Computed values

Crystal	Symmetry	System	Functional	Remark	Result	experiment
P4N6O	Pnnm	Ge dopant on a P site (next to 4 N), 1 in 16	DFT-PBEsol	-	calculated maximum bandgap in the neighbourhood of the Fermi energy 4.253 eV; calculated electronic gap between occupied and empty levels 0.000 eV	-
NiHgF6	R-3	neutral Li interstitial, 32-atom cell	PBEsol+SOC	-	calculated maximum bandgap in the neighbourhood of the Fermi energy 0.941 eV; calculated electronic gap between occupied and empty levels 0.000 eV	-
Cs4Cl3Br	Pm-3m	neutral Br-on-Cl antisite, 32-atom cell	GW (G0W0@r2SCAN)	-	calculated maximum bandgap in the neighbourhood of the Fermi energy 7.065 eV; calculated electronic gap between occupied and empty levels 7.065 eV	-
BeZnSi2As4	I-4	-	mBJ	-	calculated maximum bandgap in the neighbourhood of the Fermi energy 1.744 eV; calculated electronic gap between occupied and empty levels 1.744 eV	-
CdI2-type HfS2	-	Ge dopant on a S site, 12.5% Ge	DFT-r2SCAN	-	calculated maximum bandgap in the neighbourhood of the Fermi energy 0.351 eV; calculated electronic gap between occupied and empty levels 0.000 eV	HfS2 (P-3m1): band gap 1.96 eV (n-type)
Sr2SnSe4	Ama2	P substituting for Se (4-fold site), 1 in 16	DFT-HSE06	-	calculated maximum bandgap in the neighbourhood of the Fermi energy 1.179 eV; calculated electronic gap between occupied and empty levels 1.086 eV; net spin magnetic moment per cell 1 Bohr magnetons; highest spin moment of any atom 0.413 Bohr magnetons	-
HgZn3STe3	P3m1	neutral Te monovacancy (next to 3 Hg and 1 Zn), 32-atom cell	DFT-r2SCAN	-	calculated maximum bandgap in the neighbourhood of the Fermi energy 0.227 eV; calculated electronic gap between occupied and empty levels 0.227 eV	-
Na5Co2S4Br	Imm2	Te dopant on a S site, 1 in 12	r2SCAN0	-	calculated maximum bandgap in the neighbourhood of the Fermi energy 4.318 eV; calculated electronic gap between occupied and empty levels 4.318 eV; net spin magnetic moment per cell 0.000 Bohr magnetons; highest spin moment of any atom 2.585 Bohr magnetons	-
hafnium tin oxide Hf3SnO8	P2	P dopant on an O site (site 1 of 4), 1 in 16	B1WC	-	calculated maximum bandgap in the neighbourhood of the Fermi energy 1.225 eV; calculated electronic gap between occupied and empty levels 1.003 eV; net spin magnetic moment per cell 0.992 Bohr magnetons; highest spin moment of any atom 0.354 Bohr magnetons	-
YCd2SbO6	R3	neutral Y monovacancy, 40-atom cell	DFT-HSE06	-	calculated maximum bandgap in the neighbourhood of the Fermi energy 2.217 eV; calculated electronic gap between occupied and empty levels 0.440 eV; net spin magnetic moment per cell 3 Bohr magnetons; highest spin moment of any atom 0.447 Bohr magnetons	-
SrSbAsO6	P312	neutral H interstitial defect, 27-atom cell	DD-r2SCANH	doubtful	calculated maximum bandgap in the neighbourhood of the Fermi energy 3.069 eV	-
FeOBr	P2/c	-	rVV10	-	calculated maximum bandgap in the neighbourhood of the Fermi energy 0.212 eV; calculated electronic gap between occupied and empty levels 0.212 eV	-
Mg2CrAl3S8	R-3m	neutral Mg vacancy, 28-atom cell	TPSSh	doubtful: the moment doesn't fit the electron count, so bands are partly filled on this k-mesh	calculated maximum bandgap in the neighbourhood of the Fermi energy 1.423 eV; calculated electronic gap between occupied and empty levels 0.000 eV; net spin magnetic moment per cell 7.252 Bohr magnetons; highest spin moment of any atom 2.956 Bohr magnetons	-
magnesium copper tin selenide MgCu2SnSe4	I-4	Pb dopant on a Sn site, 1 in 4	r2SCANh	doubtful	calculated maximum bandgap in the neighbourhood of the Fermi energy 0.565 eV	-
ordered Hf0.75Zr0.25O2	I-42m	In dopant on a Hf site (site 2 of 2), 1 in 12	DFT (LDA)	-	calculated maximum bandgap in the neighbourhood of the Fermi energy 4.172 eV; calculated electronic gap between occupied and empty levels 0.000 eV	-
lead oxide Pb2O3	R-3	-	DFT-HSE06	-	calculated maximum bandgap in the neighbourhood of the Fermi energy 2.010 eV; calculated electronic gap between occupied and empty levels 2.010 eV	-
Mg6VZnO8	P4/mmm	Cl substituting for O (next to 2 Mg, 2 V and 2 Zn), 6.25% Cl	B1WC	doubtful: the moment doesn't fit the electron count, so bands are partly filled on this k-mesh	calculated maximum bandgap in the neighbourhood of the Fermi energy 2.053 eV; calculated electronic gap between occupied and empty levels 0.000 eV; net spin magnetic moment per cell 6.5 Bohr magnetons; highest spin moment of any atom 2.750 Bohr magnetons	-
magnesium aluminum selenide MgAl2Se4	P-42m	In dopant on an Al site, 1 in 8	GW (G0W0@r2SCAN)	-	calculated maximum bandgap in the neighbourhood of the Fermi energy 3.341 eV; calculated electronic gap between occupied and empty levels 3.341 eV	-
wolframite-type ZnWO4	-	Ru dopant on a W site, 1 in 4	DFT-r2SCAN	-	calculated maximum bandgap in the neighbourhood of the Fermi energy 1.237 eV; calculated electronic gap between occupied and empty levels 0.394 eV	-
Cd3SSe2	P3m1	neutral Se monovacancy (site 1 of 4), 36-atom cell	DFT-PBEsol	-	calculated maximum bandgap in the neighbourhood of the Fermi energy 0.906 eV; calculated electronic gap between occupied and empty levels 0.906 eV	-
tetragonal SrHfO3	I4/mcm	-	DFT-HSE06	-	calculated maximum bandgap in the neighbourhood of the Fermi energy 5.705 eV; calculated electronic gap between occupied and empty levels 5.705 eV	SrHfO3 (cubic perovskite, Pm-3m): band gap 6.1 eV
ordered In0.375Ga0.625P	Cm	-	DFT-HSE06	-	calculated maximum bandgap in the neighbourhood of the Fermi energy 1.688 eV; calculated electronic gap between occupied and empty levels 1.688 eV	-
chalcopyrite CuAlSe2	-	-	N12-SX	-	calculated maximum bandgap in the neighbourhood of the Fermi energy 2.344 eV; calculated electronic gap between occupied and empty levels 2.344 eV	band gap 2.67 eV (chalcopyrite)
Pb7STe6	P-1	neutral Pb monovacancy (site 1 of 4), 28-atom cell	DFT-r2SCAN	-	calculated maximum bandgap in the neighbourhood of the Fermi energy 1.057 eV; calculated electronic gap between occupied and empty levels 0.000 eV	-
gadolinium vanadium oxide GdVO4	I4_1/amd	-	r2SCAN0	-	calculated maximum bandgap in the neighbourhood of the Fermi energy 5.464 eV; calculated electronic gap between occupied and empty levels 5.464 eV; highest spin moment of any atom 6.807 Bohr magnetons	-
lithium ruthenium hydride Li4RuH6	R-3c	neutral Ru on the Li site (8-fold site), 44-atom cell	DD-RSH-CAM	doubtful	calculated maximum bandgap in the neighbourhood of the Fermi energy 2.634 eV	-
Al7P5As2	R3m	neutral Al vacancy (site 5 of 7), 56-atom cell	DFT-HSE06	doubtful: the moment doesn't fit the electron count, so bands are partly filled on this k-mesh	calculated maximum bandgap in the neighbourhood of the Fermi energy 1.000 eV; calculated electronic gap between occupied and empty levels 0.000 eV; net spin magnetic moment per cell 1.5 Bohr magnetons; highest spin moment of any atom 0.406 Bohr magnetons	-
GeSi3C3Sn	C2	neutral Sn on the Si site (next to 2 C), 32-atom cell	DFT-HSE06	-	calculated maximum bandgap in the neighbourhood of the Fermi energy 0.785 eV; calculated electronic gap between occupied and empty levels 0.785 eV	-
BSeS	P-1	neutral Se vacancy, 36-atom cell	HSE06+D3(BJ)	-	calculated maximum bandgap in the neighbourhood of the Fermi energy 2.679 eV; calculated electronic gap between occupied and empty levels 2.679 eV	-
zinc titanium oxide Zn2TiO4	P4_322	Ga dopant on a Ti site, 1 in 4	DSH	doubtful: the run may have ended in a false, metastable or unconverged electronic or spin state	calculated maximum bandgap in the neighbourhood of the Fermi energy 3.646 eV; calculated electronic gap between occupied and empty levels 0.000 eV	undoped Zn2TiO4 (cubic inverse spinel, Fd-3m): optical gap 3.56 eV (direct Tauc plot, phase assigned within multiphase powder, diffuse reflectance Tauc plot)
LiNbO3-type ZnTiO3	R3c	Na substituting for Zn, 1 in 8	DFT-HSE06	-	calculated maximum bandgap in the neighbourhood of the Fermi energy 4.467 eV; calculated electronic gap between occupied and empty levels 0.000 eV	undoped ZnTiO3 (R-3): band gap 3.1 eV
potassium niobium oxide KNbO3	Pm	As dopant on a Nb site, 1 in 6	GW (G0W0@r2SCAN)	-	calculated maximum bandgap in the neighbourhood of the Fermi energy 3.298 eV; calculated electronic gap between occupied and empty levels 3.298 eV	-